The reaction O-H* + MoOF4 → O-MoOF3* + HF at a full inhibitor layer of (dimethylamino)trimethylsilane (bound by SiMe3(NMe2) + H* → SiC3H9* + C2H7N; 2.8 per nm²), less one molecule per cell, on amorphous SiO2 with 4.1 OH per nm² (1.45 nm² cell, gas at 10 Pa) was studied in transition-state theory on optB88-vdW//r2SCAN+rVV10 (remark: not checked against measurements; one patch of a glass that a learned potential made; the slab has a lower form; with estimated vibrations), where its log10 of the site-normalised net rate (s⁻¹) at 250 °C, parallel reactions not considered equals -1.5, its log10 of the site-normalised net rate (s⁻¹) at 400 °C, parallel reactions not considered equals -1.1 and its log10 of the site-normalised net rate (s⁻¹) at 550 °C, parallel reactions not considered equals -0.9. Within transition-state theory on r2SCAN+rVV10, the reaction N-H* + TiCl4 → N-TiCl3* + HCl at a full inhibitor layer of acetic acid (bound by AcOH + NH2* → C2H3O2* + NH3; 4.3 per nm²) on amorphous Si3N4 with 4.3 NH2 and 4.3 NH per nm² (1.16 nm² cell, gas at 10 Pa) (remark: not checked against measurements; its edge-sharing tetrahedra may be unusually reactive; one patch of a glass that a learned potential made; the slab has a lower form; with estimated vibrations) is found to have a log10 of the site-normalised net rate (s⁻¹) at 150 °C, parallel reactions not considered of -3.0, a log10 of the site-normalised net rate (s⁻¹) at 250 °C, parallel reactions not considered of -2.4 and a log10 of the site-normalised net rate (s⁻¹) at 350 °C, parallel reactions not considered of -2.0. Within transition-state theory on optB88-vdW//r2SCAN+rVV10, the reaction OH* + Hacac → acac* + H2O (Hacac = acetylacetone (enol)) on hydroxylated m-ZrO2(-111), bridging OH coverage 4.5 nm⁻² (1.33 nm² supercell, gas pressure 10 Pa) (remark: r2SCAN+rVV10 missed its lab check on sticking probabilities; an upper limit; no saddle was found; with estimated vibrations) is found to have a log10 of the site-normalised net rate (s⁻¹) at 150 °C, parallel reactions not considered of 4.4, a log10 of the site-normalised net rate (s⁻¹) at 250 °C, parallel reactions not considered of 4.4, a log10 of the site-normalised net rate (s⁻¹) at 350 °C, parallel reactions not considered of 4.3 and a log10 of the site-normalised net rate (s⁻¹) at 450 °C, parallel reactions not considered of 4.2. Within transition-state theory on optB88-vdW//r2SCAN+rVV10, the reaction Hf(NMe2)4 → C8H23HfN4* + H* (by C-H scission; Hf(NMe2)4 = tetrakis(dimethylamido)hafnium) at a full inhibitor layer of hexafluoroacetylacetone (enol) (bound by Hhfac → C5HO2F6* + ½ H2; 2.0 per nm²), less one molecule per cell, on bare W(110) surface (1.48 nm² supercell, gas pressure 10 Pa) (remark: not checked against measurements; with estimated vibrations) is found to have a log10 of the site-normalised net rate (s⁻¹) at 150 °C, parallel reactions not considered of 3.5, a log10 of the site-normalised net rate (s⁻¹) at 250 °C, parallel reactions not considered of 1.6 and a log10 of the site-normalised net rate (s⁻¹) at 350 °C, parallel reactions not considered of 0.3. The reaction Ru(EtCp)2 → C14H17Ru* + H* (by C-H scission; Ru(EtCp)2 = bis(ethylcyclopentadienyl)ruthenium) at a full inhibitor layer of hexanethiol (bound by HexSH → C6H13S* + ½ H2; 5.7 per nm²) on bare Ru(0001) surface (1.57 nm² supercell, gas pressure 10 Pa) was studied in transition-state theory on optB88-vdW//r2SCAN+rVV10 (remark: not checked against measurements; a structure isn't fully relaxed; from a constrained structure, not a true saddle; the final products' energy is unknown; the inhibitors move aside, over an unknown barrier; with estimated vibrations), where its log10 of the site-normalised net rate (s⁻¹) at 150 °C, parallel reactions not considered equals -72.7, its log10 of the site-normalised net rate (s⁻¹) at 250 °C, parallel reactions not considered equals -59.1 and its log10 of the site-normalised net rate (s⁻¹) at 350 °C, parallel reactions not considered equals -49.9. The reaction HfCp(NMe2)3 → Hf(C5H5)(NMe2)2* + NMe2* (HfCp(NMe2)3 = (cyclopentadienyl)tris(dimethylamido)hafnium) at a full inhibitor layer of 1,3-dimethylimidazol-2-ylidene (bound by IMe → C5H7N2* + ½ H2; 3.4 per nm²), less one molecule per cell, on bare Cu(111) surface (1.48 nm² supercell, gas pressure 10 Pa) was studied in transition-state theory on optB88-vdW//r2SCAN+rVV10 (remark: not checked against measurements; the inhibitors move aside, over an unknown barrier; the product can fall back, so it assumes a further step that takes 1 s; with estimated vibrations), where its log10 of the site-normalised net rate (s⁻¹) at 150 °C, parallel reactions not considered equals -33.7, its log10 of the site-normalised net rate (s⁻¹) at 250 °C, parallel reactions not considered equals -30.6 and its log10 of the site-normalised net rate (s⁻¹) at 350 °C, parallel reactions not considered equals -28.4. Within transition-state theory on ωB97M-V//r2SCAN+rVV10, the reaction [C2H3O2]H* + Ru(EtCp)2 → [C2H3O2]Ru(EtCp)* + EtCpH (Ru(EtCp)2 = bis(ethylcyclopentadienyl)ruthenium) at a full inhibitor layer of acetic acid (bound by AcOH + OH* → C2H3O2* + H2O; 3.9 per nm²) on amorphous Ta2O5 film surface with an areal OH density of 4.7/nm² (1.27 nm² supercell, gas pressure 10 Pa) (remark: not checked against measurements; one patch of a glass that a learned potential made; the reference layer relaxed to a lower form; the slab has a lower form; with estimated vibrations) is found to have a log10 of the site-normalised net rate (s⁻¹) at 150 °C, parallel reactions not considered of -11.6, a log10 of the site-normalised net rate (s⁻¹) at 250 °C, parallel reactions not considered of -9.5 and a log10 of the site-normalised net rate (s⁻¹) at 350 °C, parallel reactions not considered of -8.0. Within transition-state theory on ωB97M-V//r2SCAN+rVV10, the reaction [C6H6N]* + HfCl4 → Cl* + [C6H6N]HfCl3 at a full inhibitor layer of aniline (bound by aniline + OH* → C6H6N* + H2O; 4.2 per nm²), less one molecule per cell, on amorphous HfO2 film surface with an areal OH density of 6.7/nm² (1.19 nm² supercell, gas pressure 10 Pa) (remark: not checked against measurements; from a constrained structure, not a true saddle; one patch of a glass that a learned potential made; the products lie above the transition state; with estimated vibrations) is found to have a log10 of the site-normalised net rate (s⁻¹) at 150 °C, parallel reactions not considered of 2.2, a log10 of the site-normalised net rate (s⁻¹) at 250 °C, parallel reactions not considered of 1.5 and a log10 of the site-normalised net rate (s⁻¹) at 350 °C, parallel reactions not considered of 1.0. The reaction O-H* + WF6 → O-WF5* + HF at a full inhibitor layer of bis(dimethylamino)dimethylsilane (bound by SiMe2(NMe2)2 + H* → SiC4H12N* + C2H7N; 1.8 per nm²), less one molecule per cell, on amorphous Al2O3 film surface with an areal OH density of 7.2/nm² (1.11 nm² supercell, gas pressure 10 Pa) was studied in transition-state theory on r2SCAN+rVV10 (remark: not checked against measurements; one patch of a glass that a learned potential made; other bonds change too; the slab has a lower form; with estimated vibrations), where its log10 of the site-normalised net rate (s⁻¹) at 250 °C, parallel reactions not considered equals 2.4, its log10 of the site-normalised net rate (s⁻¹) at 400 °C, parallel reactions not considered equals 1.7 and its log10 of the site-normalised net rate (s⁻¹) at 550 °C, parallel reactions not considered equals 1.3. Within transition-state theory on optB88-vdW//r2SCAN+rVV10, the reaction HfCl4 → HfCl3* + Cl* at a full inhibitor layer of aniline (bound by aniline → C6H6N* + ½ H2; 2.6 per nm²), less one molecule per cell, on bare Mo(110) surface (1.54 nm² supercell, gas pressure 10 Pa) (remark: not checked against measurements; the product can fall back, so it assumes a further step that takes 1 s; with estimated vibrations) is found to have a log10 of the site-normalised net rate (s⁻¹) at 150 °C, parallel reactions not considered of -1.2, a log10 of the site-normalised net rate (s⁻¹) at 250 °C, parallel reactions not considered of -1.0 and a log10 of the site-normalised net rate (s⁻¹) at 350 °C, parallel reactions not considered of -0.8.